DFT results

At the r²SCAN level, the Cl_Ni substitution at the CSL Σ7 (321)[-111] symmetric tilt boundary in NiAl (CsCl structure) (replacing nickel 1.2 Å from the grain-boundary plane, one solute atom for every 0.92 nm²) (remark: not checked against measurements; the solute relaxes over 1 Å off that site) shows an energy change on moving the solute from a substitutional site in bulk NiAl to the segregation site of -1.36 eV.